r2SCAN meta-GGA predicts that an O atom (neighbours Ga at 1.83 Å (which has 4 O), Zn at 2.02 Å (5 O), In at 2.06 Å (5 O)) in amorphous InGaZnO4 (a-InGaZnO4) (defect-free, quenched sample 5) (remark: not checked against measurements; a learned potential made the glass) has an O 1s BE shift (initial state only) vs. mean O BE of the defect-free film of -0.43 eV.